DFT results

At the DFT (PBEsol) level, Al$_{4}$SbP$_{3}$ (space group P-43m, No. 215) (-1% uniaxial strain along [001]) shows a lowest optical phonon at the zone centre (negative if imaginary) of 94.02 cm⁻¹.
At the MACE-MPA-0 (machine-learned potential) level, Bi$_{2}$LuAlO$_{6}$ (space group P4/mmm, No. 123) shows a lowest optical phonon at the zone centre (negative if imaginary) of -249.3 cm⁻¹.
At the r2SCAN meta-GGA level, marcasite-type OsP2 (space group Pnnm) shows a lowest optical phonon at the zone centre (negative if imaginary) of 157.3 cm⁻¹.
According to PET-OMat-S (machine-learned potential), Hf$_{4}$S$_{5}$Te$_{3}$ (space group Cm, No. 8) has a lowest optical phonon at the zone centre (negative if imaginary) of 47.69 cm⁻¹.
According to PET-OMat-S (machine-learned potential), FePtNi$_{2}$ (space group P-3m1, No. 164) has a lowest optical phonon at the zone centre (negative if imaginary) of 65.75 cm⁻¹.
According to PET-OMAD-S (machine-learned potential), PdCd$_{3}$ (space group Pm-3m, No. 221) (+1.5% uniaxial strain along [001]) has a lowest optical phonon at the zone centre (negative if imaginary) of 98.42 cm⁻¹.
According to DFT (PBEsol), La2ScAlO6 (space group R-3) (+1.6% biaxial strain in the (0001) plane) has a lowest optical phonon at the zone centre (negative if imaginary) of 58.47 cm⁻¹, a mean electronic relative permittivity of 4.971, a long-wavelength refractive index (mean over directions) of 2.230 and a birefringence (extraordinary less ordinary index) of -0.084.
At the PET-OMAD-S (machine-learned potential) level, Na2LiF3 (space group P-3m1) shows a lowest optical phonon at the zone centre (negative if imaginary) of 126.7 cm⁻¹.
According to SevenNet-0 (machine-learned potential), TiAgAl$_{2}$ (space group P4/mmm, No. 123) (at 1.5 GPa) has a lowest optical phonon at the zone centre (negative if imaginary) of 94.29 cm⁻¹.
According to DFT (PBE), NiMgZn2 (space group P4/mmm) (on the lattice of NiHgZn2) has a lowest optical phonon at the zone centre (negative if imaginary) of 113.2 cm⁻¹.
At the PET-OMat-S (machine-learned potential) level, Na2CuClBr2 (space group P3m1) shows a lowest optical phonon at the zone centre (negative if imaginary) of -48.38 cm⁻¹.
At the DFT (PBE) level, ScNbH$_{2}$ (space group Pmmm, No. 47) shows a lowest optical phonon at the zone centre (negative if imaginary) of 143.7 cm⁻¹.
At the PET-MAD-S 1.6 (machine-learned potential) level, an isolated sheet of scandium(III) telluride (Sc$_{2}$Te$_{3}$) (+1% uniaxial strain along a shortest lattice vector) shows a lowest optical phonon at the zone centre (negative if imaginary) of 45.84 cm⁻¹.
At the MACE-MPA-0+D3(BJ) (machine-learned potential) level, In$_{5}$As$_{3}$Sb$_{2}$ (space group R3m, No. 160) shows a lowest optical phonon at the zone centre (negative if imaginary) of 24.01 cm⁻¹.
At the DFT (PBE) level, a sheet of MoS2 (+1% uniaxial strain in its plane, at right angles to a shortest lattice vector) shows a lowest optical phonon at the zone centre (negative if imaginary) of 274.3 cm⁻¹.
At the PET-OMAD-S (machine-learned potential) level, SiGe (space group P-3m1, No. 164) (+4.5% biaxial strain in the (0001) plane, other dimensions held) shows a lowest optical phonon at the zone centre (negative if imaginary) of 48.18 cm⁻¹.